Computed values

crystal	space group	theory	formation energy per atom [eV atom⁻¹]
FRb3S	Pm-3m, #221	RPA@r²SCAN	-1.9